First-principles data

[r2SCAN] amorphous In-Ga-O with In:Ga = 1:2, O atom (bonded to 4 In; 2.98 Å from the defect) at an O vacancy holding one H (charge +1; as H on metal; the missing O was bonded to 2 In and 2 Ga; nearest metals Ga at 1.9 Å, In at 2.1 Å, In at 2.3 Å, Ga at 2.5 Å and Ga at 3.7 Å) (remark: such values missed their lab check; a learned potential made the glass; the structure isn't a minimum in HSE06): ¹⁷O C_Q = -2.98 MHz, ηQ = 0.49
[r2SCAN] Zn atom at a Σ9 [1-10] asymmetric tilt boundary with (111)/(-1-15) boundary planes in fcc Cu, substituting on the most open Cu site, one solute atom per 1.00 nm² (remark: this method missed its lab check): solute binding energy relative to a substitutional site in bulk Cu, negative if bound = -0.12 eV
[transition-state theory on RPBE//r²SCAN+rVV10] Si(100)-(2×1), with one Cl on each dimer atom, etch step (*Si)2(*SiCl)SiCl + HCl(g) → (*Si)(*SiCl)SiCl2 + *SiH (HCl breaking the Si-Si back bond; doped with As; As in place of a subsurface Si, two bonds from the site), 1.18 nm² cell (remark: r2SCAN+rVV10 missed its lab check on barriers; a lower path may exist; a state is metallic, and so sensitive to the k-mesh; for very heavy doping, and the dopant's effect is uncertain by about 0.1 eV; other bonds change too): log10 of the elementary-step rate per free surface site in s⁻¹ from the gas at p = 1 Torr and T = 25 °C = -34.7, log10 of the elementary-step rate per free surface site in s⁻¹ from the gas at p = 1 Torr and T = 250 °C = -18.6, log10 of the elementary-step rate per free surface site in s⁻¹ from the gas at p = 1 Torr and T = 600 °C = -9.9
[LDA on rescaled PBEsol geometries] TiN (Fm-3m), A step (close-packed, with a square microfacet) on the Ti-ended (111) surface, unreconstructed, one layer high, from the vicinal (223) surface with terraces 12.0 Å wide, lowest-energy edge termination in PBEsol at midway chemical potentials, whose least coordinated atom is N with 3 neighbours, with 1.3 more N atoms per period than the crystal and its terraces would have (remark: the same calculation in r2SCAN+rVV10 missed its lab check; the unreconstructed terrace may be unstable against steps): step-edge formation energy per repeat (Δμ at the centre of the window between the elemental limits) = -647 meV, step energy per unit length at chemical potentials midway between the pure-element limits = -218.8 meV/Å, step energy per repeat unit under Ti-rich conditions (Δμ_Ti = 0 relative to elemental Ti) = 2257 meV, step energy per repeat unit under N-rich conditions (Δμ_N = 0 relative to elemental N) = -3551 meV
[PBE0-D3(BJ)/SMD//B3LYP-D4] the aqueous cleavage of the Ga-N bond of GaCl2(H2O)-NHGa(OH)2(H2O) (a cluster model of GaN) by HF, 3 further explicit waters, etchant at 1 mol/L, a path on which the metal first binds the new group (remark: this method missed its lab check; the change with temperature is unreliable; the metal has fewer neighbors than in many solids, so may react far more easily than its film; the metal may hold too few waters; ωB97M-V's barriers on metals are below measured ones; forms with a further bridge, which can be much lower, were left out): decadic logarithm of the Eyring–Polanyi rate per bond in s⁻¹ at 80 °C with etchant at 1 mol dm⁻³ = 3.2
[PBEsol on rescaled r²SCAN geometries] Al3Ir (#194), freestanding 1.49 nm (11-20) film, 7 atomic layers, 300 K, current along [0001] (remark: not checked against measurements): width-normalized ballistic conductance = 4.23 G₀/nm, specific ballistic conductance Gb/A = 0.219 ×10¹⁵ S/m², area-normalized ballistic conductance relative to bulk = 0.559, conductivity ratio σ/σ_bulk assuming equal, constant relaxation times = 0.491
[harmonic transition-state theory on optB88-vdW//rev-vdW-DF2] *CH3C(O)2CHC(CH2)O + *O → *CH3C(O)2CHC(CH)O + *OH on Ir(100) (remark: the same calculation in rev-vdW-DF2 missed its lab check on barriers): log₁₀(k1/s⁻¹), forward step, per site with θ = 1 for each adsorbed reactant, T = 200 °C = 0.7, log₁₀(k1/s⁻¹), forward step, per site with θ = 1 for each adsorbed reactant, T = 300 °C = 2.8, log₁₀(k1/s⁻¹), forward step, per site with θ = 1 for each adsorbed reactant, T = 400 °C = 4.3, log10 of the reverse reaction rate per site in s⁻¹ at unit coverages and 300 °C = 2.8
[r²SCAN on r²SCAN+rVV10 geometries] hydrogen-passivated Ge(100)-2×1 surface with a single H on every dimer atom, In atom (in C2H6In; bonded to 2 C, and to Ge of the surface) of the adsorbed product of the step Ge-H* + InMe3 → Ge-InMe2* + CH4, coverage 0.78 per nm² (remark: the product may have lower forms): ground-state QTAIM charge of In = 1.00 e, net Bader charge of the core-ionized indium atom, core-hole charge included = 1.18 e, gain in QTAIM electron population of the adsorbate due to the core hole (exaggerates the charge transfer) = 0.56
[r²SCAN with a full core hole] amorphous In-Ga-O with In:Ga = 1:5, O atom (neighbours Ga at 1.84 Å (which has 5 O), Ga at 1.98 Å (5 O), In at 2.07 Å (6 O)), defect-free, quenched sample 1, 1 eV broadening, energy scale calibrated to ZnO's measured peak (remark: not checked against measurements; a learned potential made the glass): peak absorption cross section at the oxygen K edge (1st peak out of 4) = 1.00 Mb, O K-edge XANES peak height (absolute cross section, 2nd of 4 peaks) = 0.72 Mb, O K-edge XANES peak cross-section (peak 3 of 4) = 0.78 Mb, cross section at the 4th of 4 maxima in the O K-edge XANES = 0.75 Mb
[r²SCAN molecular dynamics] InGaAs2, lattice As atom given an initial recoil energy, CuAu-ordered zinc blende structure, bonded to 2 Ga and 2 In, 144-atom cell at 0 K, kicked along [-1 0.89 0.53], 12° from pointing at a bonded neighbour, on a line that passes 0.5 Å from the Ga atom 2.4 Å ahead: peak kinetic energy of the most energetic secondary recoil for a primary recoil of 6.91 eV = 4.1 eV, peak kinetic energy of the most energetic secondary recoil for a primary recoil of 8.29 eV = 5.0 eV, peak kinetic energy of the most energetic secondary recoil for a primary recoil of 9.95 eV = 6.2 eV, peak kinetic energy of the most energetic secondary recoil for a primary recoil of 10.9 eV = 6.9 eV, peak kinetic energy of the most energetic secondary recoil for a primary recoil of 11.9 eV = 7.6 eV
[DD-PBE0 on HSE06 geometries] 4H-SiC, Si_C-F_i pair, 4H polytype, charge 0, spin 1/2, on the hexagonal site of C, about Cs symmetry, nucleus: Si with 3 C at 1.84 to 1.91 Å, 1 F at 2.07 Å and 1 Si at 2.22 Å, 2.22 Å from the atom with the most spin (remark: this charge is never the stable one): Voronoi spin population of the atom = 0.077 electrons
[r2SCAN] amorphous Ga-Zn-O with Ga:Zn = 5:1, O atom (bonded to 3 Ga; to 2 Ga without the defect; 3.24 Å from the defect) at interstitial H (charge +1; as a hydroxyl; nearest metals Ga at 2.5 Å, Ga at 2.6 Å, Ga at 2.6 Å, Ga at 2.7 Å and Ga at 3.3 Å) (remark: such values missed their lab check; a learned potential made the glass; includes a lasting rearrangement of the glass): ¹⁷O C_Q = 5.66 MHz, ηQ = 0.30
[HSE06 ΔSCF on r²SCAN+rVV10 geometries] hydroxylated α-Al2O3(0001) surface with 15.3 bridging OH groups per nm², C atom (in a molecule with no bond to the surface; bonded to 2 H, O and C) of intact adsorbed BuOH, coverage 0.73 per nm² (remark: not checked against measurements): core-level C 1s binding-energy shift (relative to C bonded to 2 H, O and C in gaseous BuOH) = -1.05 eV
[HSE06] baddeleyite-type HfO2, Mg_Hf-Li_i pair, charge 0, spin 1/2, about C1 symmetry, nucleus: Hf with 7 O at 2.08 to 2.25 Å, 2.25 Å from the atom with the most spin (remark: this charge is never the stable one; the isotropic part lacks core polarization): A_iso(¹⁷⁷Hf) = -14.3 MHz, ¹⁷⁷Hf dipolar HFC A_dip (A∥ = A_iso + 2A_dip) = -0.69 MHz
[HSE06] GaN, Be_Ga-Fe_Ga pair, charge 0, spin 3, about C1 symmetry, nucleus: Ga with 4 N at 1.94 to 1.96 Å, 3.22 Å from the atom with the most spin (remark: a state with opposed spins is lower; not HSE06's ground state): ⁶⁹Ga quadrupolar coupling constant CQ = 2.23 MHz, quadrupolar asymmetry parameter ηQ = 0.55, Voronoi spin population of the atom = 0.009 electrons, integrated s spin density inside the atomic PAW sphere = 0.002 electrons, p-orbital spin population in the atom's PAW sphere = 0.005 electrons, d-orbital spin population in the atom's PAW sphere = 0.004 electrons
[PBEsol ΔSCF on r²SCAN+rVV10 geometries] clean Si-Co-Si trilayer-terminated CoSi2(111), surface Si atom (bonded to 4 Co and Si, and to Ti of the adsorbate; 1.5 Å below the adsorbate-free surface's top heavy atom) beside reacted TiBr4 (split into Br3Ti (on Co and Si) and Br (on Co and Si)), coverage 0.91 per nm² (remark: its lab check passed, but had no case like this; other products may be lower): EB(Si 2p3/2) (EF = 0, calibrated to one experimental line) = 99.70 eV, silicon 2p3/2 core-electron binding energy shift (ΔCEBE) from the same level in the substrate = 0.12 eV
[r²SCAN-D4//ωB97X-D3(BJ)] gas-phase ion-pair formation e⁻ + SiCl2(SMe) → SiCl2⁻ + SMe⁺ (rearranged) + e⁻ (remark: not checked against measurements): thermodynamic threshold (T = 0 K) = 8.78 eV
[r²SCAN ΔSCF on r²SCAN+rVV10 geometries] bare Si0.5Ge0.5(100), with buckled dimers (p(2×2)), surface Ge atom (bonded to Si and 2 Ge, and to C of the adsorbate; 0.5 Å below the adsorbate-free surface's top heavy atom) beside intact adsorbed C2H4, coverage 0.82 per nm² (remark: one random arrangement of the alloy; a 3p hole stands in for the 3d one): Ge 3d5/2 binding energy (referenced to the vacuum level of the adsorbate-free surface, calibrated to one measured line) = 33.89 eV, germanium 3d5/2 core-electron binding energy shift (ΔCEBE) from the same level in the substrate = -0.03 eV, initial-state contribution to the substrate-referenced germanium 3d5/2 binding-energy shift = -0.09 eV, final-state relaxation term in BE(Ge 3d5/2) − BE(substrate Ge 3d5/2) = 0.06 eV
[r²SCAN with a full core hole] amorphous In-Ga-O with In:Ga = 2:1, O atom (neighbours In at 2.19 Å (which has 6 O), In at 2.20 Å (5 O), In at 2.25 Å (6 O), In at 2.30 Å (6 O); 2.02 Å from the defect) at an O vacancy (charge +2; the missing O was bonded to 2 In and 2 Ga; nearest metals Ga at 2.3 Å, Ga at 2.3 Å, In at 2.4 Å, In at 2.4 Å and In at 3.6 Å), 1 eV broadening, energy scale calibrated to ZnO's measured peak (remark: not checked against measurements; a learned potential made the glass): peak absorption cross section at the oxygen K edge (1st peak out of 2) = 1.41 Mb, O K-edge XANES peak height (absolute cross section, 2nd of 2 peaks) = 0.71 Mb
[r2SCAN] anatase (TiO2), point defect Zn_Ti, net spin 2 μB at charge +2 and 1 μB at charge +1 (remark: the same atoms are lower as another defect; one charge would lose its carrier to a band; from an extrapolated curve; such barriers missed their lab check, and real ones can be far lower): classical thermal barrier for electron capture from the 1D configuration-coordinate model, starting charge state +2 = 0.48 eV
[optB88-vdW on rev-vdW-DF2 geometries] bare Au(111), ordered monolayer of the phosphonic acid C11H23O3P (R-PO(OH)2 → RPO3H* + ½ H2, R = undec-10-enyl) (remark: not checked against measurements; without the herringbone reconstruction; a small difference, which magnifies errors): differential reaction energy per molecule from 3.43 to 3.92 molecules/nm² (negative = favorable) = -1.4 eV, differential reaction energy per molecule from 3.92 to 4.58 molecules/nm² (negative = favorable) = -2.3 eV
[binary-encounter-Bethe (BEB) theory on G0W0 levels//ωB97X-D3(BJ)] gaseous Sc(NH2)(NEtMe)2, name: amidobis(ethylmethylamido)scandium (remark: not checked against measurements): Maxwellian electron-impact ionization rate coefficient at Te = 2 eV = 1.3e-15 m³/s, Maxwellian electron-impact ionization rate coefficient at Te = 3 eV = 8.5e-15 m³/s, Maxwellian electron-impact ionization rate coefficient at Te = 5 eV = 4.8e-14 m³/s, Maxwellian electron-impact ionization rate coefficient at Te = 10 eV = 2.3e-13 m³/s
[r²SCAN+rVV10] monoclinic (P21/c) HfO2 with Si on 6.25% of the cation sites and Ti on 6.25% of the cation sites, stress-free, one quasi-random Hf28Si2Ti2O64 cell (remark: a more distorted form of the stress-free monoclinic phase is lower): ECN(O) = 3.1, average bond length of O = 2.067 Å
[RPBE on rescaled rev-vdW-DF2 geometries] one ruthenium atom incorporated on the silicon sublattice of NiSi at 3.3 Å below the Ni/Si-terminated (010) face, axes b < a < c (remark: the same calculation in rev-vdW-DF2 missed its lab check on pure metals): substitutional formation energy E_form (Ru supplied by solid ruthenium, Si removed to solid silicon) = 1.45 eV, seg. energy (ref. like site at depth 5.0 Å, negative favors this site) = -1.11 eV
[HSE06] monoclinic ZrO2 (P21/c), Sr on Zr's site next to Ta on Zr's site, charge 0, spin 1/2, about C1 symmetry, nucleus: Zr with 7 O at 2.03 to 2.47 Å, 2.04 Å from the atom with the most spin (remark: this charge is never the stable one; the isotropic part lacks core polarization): b(⁹¹Zr) (axial hf coupling, A∥ = a + 2b) = 0.79 MHz
[r²SCAN ΔSCF] bixbyite In2O3 (#206), Al_In-Hf_In pair, charge +1, on the In site with 6 O at 2.18 Å and the In site with 6 O at 2.13 to 2.23 Å, atom: O with 1 Al at 2.05 Å, 1 Hf at 2.07 Å and 2 In at 2.30 to 2.32 Å, 2.0 Å from the defect (remark: such values missed their lab check): O 1s binding energy shift with respect to the pristine bulk = 0.41 eV, O 1s initial-state CLS vs. defect-free bulk = 0.23 eV, final-state contribution to the O 1s core-level shift relative to the perfect crystal = 0.18 eV
[RPBE] B diffusion along the Σ5(310)[001] symmetric tilt GB in bcc Mo (remark: the same calculation in r2SCAN missed its lab check): energy change on segregation from the lowest-energy site in bulk Mo (negative if energetically favourable) = -3.12 eV
[HSE06] beta-Ga2O3 (C2/m), Ge on Ga's site next to Zn on Ga's site, charge +1, spin 1/2, on the Ga site with 4 O at a mean 1.84 Å and the Ga site with 4 O at a mean 1.84 Å, about C1 symmetry, nucleus: Ga with 6 O at 1.93 to 2.07 Å, 2.03 Å from the atom with the most spin (remark: the isotropic part lacks core polarization): principal value of A(⁶⁹Ga) closest to zero = -48.4 MHz, ⁶⁹Ga principal hyperfine coupling constant (second largest in magnitude) = -48.6 MHz, principal value of A(⁶⁹Ga) with the greatest magnitude = -48.9 MHz
[r²SCAN ΔSCF on r²SCAN+rVV10 geometries] clean Rh(111), Si atom (bonded to 2 C and 2 Cl) of intact adsorbed SiMe2Cl2, coverage 1.01 per nm² (remark: not checked against measurements; at best metastable, as a reacted form is lower): core-level Si 2p3/2 binding-energy shift (relative to Si bonded to 2 C and 2 Cl in gaseous SiMe2Cl2, after adding the adsorbate-free surface's work function) = -0.65 eV, initial-state part of the Si 2p3/2 shift (relative to Si bonded to 2 C and 2 Cl in gaseous SiMe2Cl2, after adding the adsorbate-free surface's work function) = 1.54 eV, final-state (screening) part of the Si 2p3/2 shift (relative to Si bonded to 2 C and 2 Cl in gaseous SiMe2Cl2, after adding the adsorbate-free surface's work function) = -2.19 eV
[ωB97M-V//r²SCAN+rVV10] diamond(100)-(2×1) with H on both atoms of every dimer, one each, etch step (*C)2(*CH)CH → the surface without it + CH2(g) (CH2 leaving, with its neighbour's H), 1.01 nm² cell (remark: r2SCAN+rVV10 missed its lab check on desorption; for the first to leave a perfect terrace; its electronic state is in doubt; other bonds change too): reaction energy to the separated products = 11.44 eV
[r2SCAN] interstitial Co solute atom in hydrogenated amorphous silicon carbonitride SiCN:H (21% H), charge 0, mean over cells' lowest sites (remark: not checked against measurements; the glass is a bond-switching model; the guest binds to a flaw of the glass in some cells; the glass settled further in some cells): solution energy with respect to elemental bulk Co = 0.81 eV, E_sol vs. isolated Co atom = -3.82 eV
[r²SCAN+rVV10] B1-phase Al0.75Sc0.25N with Mg occupying 8.33% and Ti occupying 8.33% of cation sites, stress-free, one quasi-random Al28Sc12Ti4Mg4N48 cell (remark: this method missed its lab check): E − Ewz = 53.3 meV per formula unit